Computed values

compound & space group & case & theory & remark & result \\
\hline
Bi₂AsTe & R3̄m, No. 166 & - & PET-OMat-S (machine-learned potential) & - & bulk modulus K 54 GPa \\
zirconium titanium nickel germanide Zr₃TiNi₄Ge₄ & P4̄3m, No. 215 & - & r2SCAN meta-GGA & - & calculated band-gap energy 0.8 eV \\
CdZn₃S₂Te₂ & P4̄m2, No. 115 & As on the S site, 1 in 8 & mBEEF & doubtful: it includes the strain energy of another functional's geometry & substitutional energy 2.0 eV \\
BeCN2 & I-4m2 & Ge substituting for C, 1 in 9 & LAK & doubtful: it includes the strain energy of another functional's geometry & substitutional energy 4.2 eV \\
LuPO4 & I41/a & (001) surface, 11.0 Å film & r²SCAN+rVV10 & - & E_vac − E_CBM 1.9 eV \\
In₆NP₅ & P3m1, No. 156 & neutral O interstitial, 36-atom cell & r2SCAN meta-GGA & - & maximum change in position of a host atom 0.634 Å \\
intermetallic Sr₅Ag₃ & Fmmm, No. 69 & - & r2SCAN meta-GGA & - & a 11.91 Å; unit-cell edge length b 11.96 Å; lattice constant c 16.08 Å \\
211 MAX phase vanadium aluminium carbide & - & Cu on the Al site, 25% Cu & HISS & - & DOS near E_F (about ±0.4 eV) 0.402 states/eV per atom \\
Pb₂SnTeSe₂ & Cm, No. 8 & - & r2SCAN meta-GGA & - & heat of formation -0.5 eV atom⁻¹ \\
intermetallic ZrSc₃Co₈Al₄ & Pm3̄m, No. 221 & - & DFT (PBEsol) & - & bulk modulus K 160 GPa \\
BaLa2FeS5 & I4/mcm & neutral Fe vacancy, 36-atom cell, from the pure elements & MACE-MPA-0 (machine-learned potential) & - & formation energy E_f 0.8 eV \\
cesium rubidium lanthanum fluoride CsRb₂LaF₆ & C2/m, No. 12 & (010) face, 14.0 Å film & HSEsol & - & E_vac − E_CBM 1.3 eV \\
Ga₅Al₃As₇Sb & Pm, No. 6 & Sn on the Al site (site 1 of 3), 1 in 6 & r2SCAN meta-GGA & - & calculated energy gap between occupied and unoccupied states 0.000 eV \\
InGeS₃ & C2/m, No. 12 & two-dimensional crystal, 2 layers & r²SCAN+D3(BJ) & - & E_vac − E_CBM 4.8 eV \\
beta′-NbRu & - & - & rVV10 & - & calculated band-gap energy 0.0 eV \\
intermetallic Ni₆InSn & P6̄m2, No. 187 & neutral In-on-Ni antisite (site 1 of 2), 24-atom cell, from the pure elements & AM05 & doubtful: it includes the strain energy of another functional's geometry & formation energy E_f 0.7 eV \\
Fe13Ga3 & Amm2 & Ge substituting for Ga (next to 12 Fe and 2 Ga), 1 in 6 & PET-OMat-S (machine-learned potential) & - & substitutional energy 0.0 eV \\
intermetallic AuAgIn & I4mm, No. 107 & - & OFR2 & doubtful & Fermi-surface average of v_F 11.42 10⁵ m/s \\
antifluorite magnesium methanide & - & - & r²SCANh & - & calculated widest DOS gap near the Fermi level E_F 1.584 eV; calculated energy gap between occupied and unoccupied states 1.584 eV \\
tellurium (Te) & P3₁21, No. 152 & (0001) face, 7.9 Å film & PBEsol+D3(BJ) & doubtful: it includes the strain energy of another functional's geometry & surface energy 0.8 J/m2 \\
Sc2TeS & P63/mmc & - & DFT (PBEsol) & - & heat of formation -1.7 eV atom⁻¹ \\
SbSeCl & P2₁/m, No. 11 & two-dimensional crystal, 3 layers & rVV10 & - & E_vac − E_CBM 5.2 eV \\
hafnium cobalt nitride Hf₂CoN₂ & I4/mmm, No. 139 & (001) face, 5.8 Å film & HSE06 hybrid DFT & - & DOS near E_F (about ±0.2 eV) 0.166 states/eV per atom; maximum spin magnetic moment on a single atom 1.330 μB \\
intermetallic TiMo₃ & Fm3̄m, No. 225 & - & r²SCAN+SOC & - & volume per atom 16 Å³ per atom \\
intermetallic CaCu₄Zn₄ & I4/m, No. 87 & (101) face, 15.1 Å film & r2SCAN meta-GGA & - & work function φ 4.2 eV \\
Sc8PdCu2 & C2/m & (110) surface, 8.9 Å film & r2SCAN meta-GGA & - & work function φ 3.1 eV \\
PbCdZn2Se4 & I-4 & (100) surface, 12.2 Å film & r2SCAN meta-GGA & doubtful: the cells may differ in a second way, such as a distortion that only some of them made, so their differences needn't come from the stated change & ionisation energy 5.4 eV \\
Ga₈Al₂AsPSb₈ & Cm, No. 8 & - & r2SCAN meta-GGA & - & DOS near E_F (about ±0.4 eV) 0.044 states/eV per atom; energy relative to the composition-weighted average of Ga₄AlAsSb₄ and Ga₄AlPSb₄ in their R3m forms -0.350 meV/atom \\
intermetallic Ni₃Au₂CuSn₂ & Pm, No. 6 & neutral Cu-on-Ni antisite (site 3 of 3), 32-atom cell & DFT (PBEsol) & - & mean outward NN displacement Δr around the defect 0.007 Å; maximum change in position of a host atom 0.111 Å \\
LaZnSi & I-4m2 & (100) surface, 8.5 Å film & r²SCAN+SOC & - & DOS near E_F (about ±0.2 eV) 0.604 states/eV per atom \\
intermetallic Ni₂AuZn & Pmmn, No. 59 & (100) face, 8.5 Å film & r2SCAN meta-GGA & - & mean NN distance 2.542 Å; minimum distance between any two atoms 2.517 Å \\
Ba4ZnAg2Al & Pmm2 & - & DFT (PBEsol) & - & DOS near E_F (about ±0.4 eV) 0.914 states/eV per atom \\